HSE gives a neutral Ta vacancy (site 2 of 3) in Ta6CN2 in P-3m1 (36-atom cell, from the pure elements) (remark: doubtful: it includes the strain energy of another functional's geometry) a ΔE_f of 2.95 eV.
SevenNet-l3i5 (machine-learned potential) predicts that a neutral missing Zr atom in InSnZr in Cmcm, orthorhombic (36-atom supercell, referenced to the pure elements) (remark: doubtful: it relaxed to a cell whose proportions differ from the given one's by over 8%) has a ΔE_f of 1.48 eV.
PET-MAD-S 1.6 (machine-learned potential) predicts that a neutral missing Zn atom (next to 3 Al and 9 Zn) in Al3Zn4 in P63/m, hexagonal (Al-rich environment, 28 atoms per supercell) has a ΔE_f of 0.32 eV.
optB86b-vdW gives a neutral missing Sc atom (site 2 of 4) in InN7Sc4Y2 in Imm2, orthorhombic (28-atom supercell, referenced to the pure elements) (remark: doubtful: it includes the strain energy of another functional's geometry) a ΔE_f of 9.51 eV.
HSE gives a neutral Sn-on-Ni antisite (site 3 of 4) in La3Ni8Sn in Cm (36-atom cell, from the pure elements) (remark: doubtful: it includes the strain energy of another functional's geometry) a ΔE_f of -0.09 eV.
HSE gives a neutral Zn-on-Y antisite defect in IrMg3Y3Zn2 in P31m, trigonal (27-atom supercell, referenced to the pure elements) (remark: doubtful: it includes the strain energy of another functional's geometry) a ΔE_f of 1.21 eV.
optB86b-vdW gives a neutral missing Na atom (site 2 of 2) in AcBiNa2Se4 in P2/m, monoclinic (32-atom supercell, referenced to the pure elements) (remark: doubtful: it includes the strain energy of another functional's geometry) a ΔE_f of 2.95 eV.
rVV10 predicts that a neutral Br vacancy (site 1 of 3) in PbGe2Br6 in R-3m (36-atom cell, from the pure elements) has a ΔE_f of 2.91 eV.
MACE-MPA-0 (machine-learned potential) predicts that a neutral Ta interstitial in TiTa2VC3 in R3m (28-atom cell, from the pure elements) has a ΔE_f of 5.44 eV.
vdW-DF gives a neutral missing S atom (site 6 of 7) in ordered NbMoS3.5Se0.5 in P3m1, trigonal (36-atom supercell, referenced to the pure elements) (remark: doubtful: it includes the strain energy of another functional's geometry) a ΔE_f of 3.01 eV.
LDA gives a neutral He interstitial defect in InNa3O8P2 in C2/m, monoclinic (42-atom supercell, referenced to the pure elements) (remark: doubtful: it includes the strain energy of another functional's geometry) a ΔE_f of 0.41 eV.
GGA-PBEsol predicts that a neutral missing Al atom (site 4 of 4) in ordered In0.2Al0.8As0.4Sb0.6 in Cm, monoclinic (30-atom supercell, referenced to the pure elements) has a ΔE_f of 2.70 eV.